DFT results

compound	system	theory	remark	ε_vert(+1→0) − E_VBM(a-Si3N4) [eV]	Franck-Condon relaxation energy in charge state 0 after the vertical transition from +1 [eV]	offset ΔQ of the potential energy minima in the configuration coordinate diagram, +1/0 [amu^½ Å]
an N dangling bond (backed by two Si) near the interface of SiO2 on Si3N4 (model 2)	5.1 Å into the amorphous Si3N4 from interface 1	hybrid DFT (HSE06)	one site in one model; the glass itself may hold the carrier; this method missed its lab check; includes rebonding	4.14	3.85	5.8